Simulation summary

Q: What does DFT (PBEsol) give for tetragonal As1 Ga5 Pt3 [I$\bar{4}$m2] (wavelength: 633, thickness: 10)?
A: The chroma is 9, the solar absorptivity of a planar surface is 31 %, the luminous transmittance T$_{lum}$ at a film thickness of 10 nm is 30 % and the hyperbolic bandwidth is 0.00 eV.

Q: What does r2SCAN meta-GGA give for V$_{2}$CAs MAX phase?
A: The calculated density is 6.66 g/cc, the formation energy with respect to competing phases is 12 meV atom⁻¹, the cohesive energy is 5.58 eV per atom and the total DOS at the Fermi energy is 0.59 per eV per atom.
When it is measured, the density is 6.63 g/cm³ (theoretical density from lattice parameters).

Task: estimate the r2SCAN+rVV10 result for trigonal Pd1 Pt2 S6 [P3m1] (temperature: 300).
Answer: lattice thermal conductivity along the most conductive direction at room temperature (dispersion-corrected r2SCAN) 115.2 W/m·K, lattice thermal conductivity along the least conductive direction at room temperature (BTE, r2SCAN) 1.01 W/m·K, lattice thermal conductivity anisotropy κ$_{max}$/κ$_{min}$ at room temperature (dispersion-corrected r2SCAN) 113.6, average LTC at room temperature excluding isotope scattering, from r2SCAN Boltzmann transport calculations 82.90 W/m·K, four-phonon scattering fraction for heat-carrying modes at room temperature from the Boltzmann transport equation with r2SCAN 6 % and thermal-conductivity-weighted median phonon mean free path at room temperature from r2SCAN BTE calculations 195.9 nm

Task: estimate the r2SCAN+rVV10 result for orthorhombic Hg1 Rb1 Sc1 Se3 [Cmcm].
Answer: calculated density 5.71 g/cc, formation energy with respect to competing phases 40 meV atom⁻¹ and cohesive energy 3.61 eV per atom

Q: What does r2SCAN+rVV10 give for orthorhombic Os1 Zr5 [Cmcm]?
A: The computed energy band gap is 0.00 eV.

Q: What does r2SCAN+rVV10 give for Rb2S3 [Cmc21]?
A: The formation energy from the elements is -0.98 eV per atom.

Task: estimate the an independent-particle absorption spectrum (r2SCAN+rVV10, shifted to G0W0's gap) result for monoclinic B1 Ga1 Hg1 Se4 [Pc] (gap: G0W0, wavelength: 589, thickness: 500).
Answer: computed energy of the absorption threshold above the fundamental gap 0.05 eV, refractive index at 589 nm 3.04 and birefringence at 589 nm 0.261

Q: What does r2SCAN, Reuss's bound at 300 K give for PrNi2As2 [P4/nmm]?
A: The bulk modulus in the Reuss approximation at room temperature from the r2SCAN meta-GGA is 119.9 GPa.

Q: What does HSE06 hybrid DFT give for trigonal Ga1 In1 O6 Te1 [P312]?
A: The computed energy band gap is 3.45 eV.

Task: estimate the HSE06 hybrid DFT result for cubic Cs2 F6 Li1 Y1 [Fm$\bar{3}$m].
Answer: ε$_{∞}$ 2.24, lowest Γ-point optical vibrational wavenumber 33 cm⁻¹ and maximum zone-center phonon frequency with LO-TO splitting 446 cm⁻¹

Task: estimate the r2SCAN, of the electrons alone, at long wavelengths result for tetragonal Ca1 O6 Sr1 Zr2 [P4$_{2}$mc].
Answer: index of refraction (n) 2.061 and Δn 0.011

Task: estimate the DD-r2SCANH with spin-orbit coupling result for ZnAlPS [R3m].
Answer: computed energy band gap 3.41 eV